Q: What does HSE06@PBE give for a nanosheet of 3R-molybdenum diselenide (layer number N = 1)?
A: The ionization energy is 5.44 eV.

Task: estimate the DFT-LDA result for ZnGePAs(11-20) (R3m) (3.9 Å thick layer).
Answer: ionization energy 5.56 eV

Q: What does DFT (PBEsol) give for yttrium tantalate(100) (P2_1) (5.1 Å thick layer)?
A: The ionization energy is 6.77 eV.

Q: What does DFT (PBE) give for Ti2N2O(010) (Cc) (10.3 Å thick layer)?
A: The ionization energy is 6.30 eV.

Task: estimate the r2SCAN meta-GGA result for the (11-20) surface of In5N2As3 (R3m) (5.9 Å film).
Answer: ionization energy 5.05 eV

Q: What does WC give for rutile chromium dioxide(001) (4.4 Å thick layer)?
A: The ionization energy is 6.43 eV.

Q: What does DFT (PBEsol) give for LiNbO3-type lithium tantalate(11-20) (10.3 Å thick layer)?
A: The ionization energy is 6.80 eV.

Task: estimate the PBE+D3 result for aluminum antimonide(110) (F-43m) (10.9 Å thick layer).
Answer: ionization energy 4.67 eV
In experiments on the (110) surface of AlSb (F-43m), the ionisation energy is 5.22 eV (single crystal, (110) face, 2e+17 carriers per cm³, 300 K, p-type, photoemission threshold).

Task: estimate the DFT (PBEsol) result for the (100) surface of AgCuS (Cmcm) (3.9 Å film).
Answer: ionization energy 5.39 eV

Q: What does PBE0@PBE give for a nanosheet of β-gallium(II) sulfide (layer number N = 1)?
A: The ionization energy is 7.18 eV.
As measured, GaS (P63/mmc) has an ionisation energy of 6.5 eV.

Q: What does DFT-LDA give for Ga6PAs5(010) (Cm) (12.1 Å thick layer)?
A: The ionization energy is 5.00 eV.

Task: estimate the DFT (PBE) result for HgKSb(11-20) (P6_3/mmc) (9.6 Å thick layer).
Answer: ionization energy 3.91 eV